Computed values

BiAlGaSb in R3m, no. 160 | r2SCAN+rVV10 | mean atomic volume 30.2 Å³ per atom
Zr2PH2 in P-3m1, no. 164 | DFT-r2SCAN | E_form -0.98 eV atom⁻¹
Na3BO3 in Cmc21, no. 36 | HSE06, on the structure from r2SCAN, of the electrons alone, at long wavelengths | refractive index n (HSE06) 1.511 | optical birefringence from the HSE06 hybrid functional 0.063
CdK2I2F2 in I4/mmm, no. 139 | r2SCAN+rVV10 | static dielectric constant ε0 7.4
TaScS4 in P2/m, no. 10 | r2SCAN+rVV10 (remark: without LO-TO splitting) | top zone-centre optical mode 366 cm⁻¹
GaKH2 in Cmcm, no. 63 | DFT-HSE06 | calculated bandgap energy 1.80 eV
SnLa2S5 in Pbam, no. 55 | DFT-r2SCAN | mass density 5.07 g/cm^3 | signed distance to the hull of all other phases (positive above) -12 meV atom⁻¹ | cohesive energy per atom 5.02 eV atom⁻¹
ReTa2Te2 in I4/mmm, no. 139 | r2SCAN+rVV10, from the Fermi surface | direction-averaged plasma frequency 4.25 eV